Computed values

r²SCAN predicts that Au<sub>2</sub>Pt<sub>8</sub>PdNb<sub>4</sub> (Cm) has a ΔH<sub>f</sub> of -0.61 eV/atom.
r²SCAN predicts that NbScO<sub>4</sub> (P2/c) has a ⟨γ⟩_Wulff of 0.84 J/m2, a fractional area of the dominant set of symmetry-equivalent faces on the Wulff polyhedron of 64 %, a flatness of the equilibrium crystal habit of 1.13, an elongation of the crystal's equilibrium form of 1.41, a sphericity of the Wulff shape of 0.85 and a nanoparticle formation energy (size 5 nm) of -3.257 eV/atom.
r²SCAN predicts that AlB2-type HfB<sub>2</sub> has a G-modulus of 253 GPa and an elastic modulus of 572 GPa. Measurements on it find a shear modulus of 236 GPa (hexagonal, average shear modulus) and a Young's modulus of 500 GPa (298 K).
G0W0@r2SCAN (with r2SCAN's spin-orbit coupling added) gives AlSbSe<sub>4</sub> (I222) a theoretical smallest direct gap from G0W0 with spin-orbit coupling of 2.76 eV and a theoretical minimum direct gap minus fundamental gap from G0W0 with spin-orbit coupling of 0.17 eV.
r²SCAN predicts that HgAg<sub>2</sub>GeS<sub>4</sub> (Pc) has an ε<sub>∞</sub> (r2SCAN) of 7.34.
r²SCAN predicts that Nb<sub>3</sub>Ge (P4<sub>2</sub>/n) has a bulk modulus K of 185 GPa.
r2SCANh gives Bi4Ge5BO17F (P1) a net magnetic moment μ of 0.00 μ_B/atom.
r²SCAN predicts that Sr2La3In2TaO12 (P21/c) has a mass per unit volume of 6.80 g cm⁻³, a signed distance to the hull of all other phases (positive above) of 53 meV per atom and a cohesive energy of 6.15 eV/atom.
r²SCAN gives AlGaAg<sub>2</sub>O<sub>4</sub> (P-3m1) a mean atomic volume of 11.5 Å³/atom.
r²SCAN gives HgCd2O3 (R-3m) a theoretical direct band gap of 0.63 eV.
r2SCAN+U+rVV10 gives Co<sub>5</sub>Na<sub>2</sub>O<sub>10</sub>(001) surface (P-1) a surface energy per unit area of 0.64 J/m2.
r²SCAN predicts that MgZrF6 (P312) has a ΔH<sub>f</sub> of -3.97 eV/atom.
RPBE gives InHgNi<sub>6</sub>(10-10) surface (P-6m2) (remark: relaxed again to a volume 8% larger than its try's) an E<sub>ad</sub> of O using RPBE of 0.56 eV, an E<sub>ads</sub> of CO (RPBE) of -1.52 eV and a RPBE adsorption energy of O relative to that of CO of 2.08 eV.
r²SCAN gives MoBa<sub>2</sub>O<sub>3</sub>F<sub>4</sub> (Cc) a mass per unit volume of 5.25 g cm⁻³, a signed distance to the hull of all other phases (positive above) of -28 meV per atom and a cohesive energy of 5.54 eV/atom.
r2SCAN+rVV10 gives Na<sub>3</sub>SbO (Pnnm) a net magnetic moment μ of 0.00 μ_B/atom.
r2SCAN+D4 predicts that LiB<sub>18</sub>N<sub>18</sub> (C2/m) has a net magnetic moment μ of 0.00 μ_B/atom.